With r2SCAN+rVV10, we obtain for the reaction N-H* + Si2Cl6 → N-SiCl3* + SiHCl3 on non-crystalline Si₃N₄ with 4.3 surface NH₂ and 4.3 surface NH per square nanometer (A = 1.16 nm² per cell) (remark: this method missed its lab check on barriers; a higher saddle may lie on the way; its edge-sharing tetrahedra may be unusually reactive; one patch of a glass that a learned potential made; the slab has a lower form) a transition-state energy (relative to the separated reactants) of -0.37 eV.
Calculations on the reaction O-SiMe2(NMe2)* + O3 → O-SiMe(NMe2)(CH2-OOOH)* (oxidant's insertion; following O-H* + SiMe2(NMe2)2 → O-SiMe2(NMe2)* + HNMe2; the grafted Si is bonded to one O of the surface) on α-cristobalite SiO2(101) with 4.9 single silanols per nm² (1.63 nm² cell) with r2SCAN+rVV10 (remark: not checked against measurements; one determinant describes ozone poorly) yield a transition-state energy (relative to the separated reactants) of 0.42 eV and a reverse barrier of 2.14 eV.
Calculations on the reaction Ru(acac)2(CO)2 → Ru(acac)(CO)2* + acac* (Ru(acac)2(CO)2 = bis(acetylacetonato)dicarbonylruthenium) at a full inhibitor layer of (dimethylamino)trimethylsilane (bound by SiMe3(NMe2) → SiC5H14N* + ½ H2; 1.9 per nm²) on Ru(0001) (clean surface) (A = 1.57 nm² per cell) with rev-vdW-DF2//r2SCAN+rVV10 (remark: not checked against measurements; from a constrained structure, not a true saddle; the inhibitors move aside, over an unknown barrier) yield a transition-state energy (relative to the separated reactants) of 0.25 eV, an activation barrier (from the adsorbed state) of 1.08 eV and a shift of the transition-state energy by the inhibitor (inhibited less uninhibited surface, each at its best site) of 2.97 eV.
Calculations on the reaction O-H* + MoCl5 → O-MoCl4* + HCl at a full inhibitor layer of pivalic acid (bound by tBuCOOH + OH* → C5H9O2* + H2O; 3.6 per nm²) on a-Al₂O₃ (7.2 OH/nm²) (A = 1.11 nm² per cell) with r2SCAN+rVV10 (remark: not checked against measurements; from a constrained structure, not a true saddle; one patch of a glass that a learned potential made; the slab has a lower form) yield a transition-state energy (relative to the separated reactants) of 3.89 eV, an activation barrier (from the adsorbed state) of 4.32 eV and a shift of the transition-state energy by the inhibitor (inhibited less uninhibited surface, each at its best site) of 5.21 eV.
With RPBE//r2SCAN+rVV10, we obtain for the reaction C4H9* + H2O → C4H10 + OH* at a full inhibitor layer of butanethiol (bound by BuSH → C4H9* + S* + ½ H2; 2.7 per nm²) on bare W(110) (1.48 nm² cell) (remark: r2SCAN+rVV10 missed its lab check on layers' densities and losses) a transition-state energy (relative to the separated reactants) of 0.83 eV, a reaction energy (from the separated reactants to the adsorbed products) of -0.85 eV, a reaction energy (from the separated reactants to the separated products) of -1.36 eV, a reaction energy (from the separated reactants to the separated products, with the surface annealed) of -1.50 eV and a desorption energy of the gaseous product of -0.51 eV.
Calculations on the reaction O-[C3H9Si]* + Ru(EtCp)2 → O-Ru(EtCp)* + [C3H9Si]EtCp (Ru(EtCp)2 = bis(ethylcyclopentadienyl)ruthenium) at a full inhibitor layer of (dimethylamino)trimethylsilane (bound by SiMe3(NMe2) + H* → SiC3H9* + C2H7N; 2.5 per nm²), less one molecule per cell, on a-HfO₂ (6.7 OH/nm²) (A = 1.19 nm² per cell) with optB88-vdW//r2SCAN+rVV10 (remark: not checked against measurements; a higher saddle may lie on the way; an unconfirmed saddle; one patch of a glass that a learned potential made) yield a transition-state energy (relative to the separated reactants) of 2.91 eV and an activation barrier (from the adsorbed state) of 4.22 eV.